crystal; symmetry; functional; relative change in magnetic moment per unit volumetric strain, (dM/M)/(dV/V); bulk modulus [GPa]
tetragonal FeRh18Zn10B8; P4/mbm, no. 127; DFT-r2SCAN; 0.47; 216
tetragonal Zr6In2C; P4/mmm, no. 123; DFT-r2SCAN; 7.34; 111
CaNb3O8; Cm; DFT-r2SCAN; 0.75; 132
orthorhombic ScCr6Ge6; Amm2, no. 38; DFT-r2SCAN; 1.82; 87.2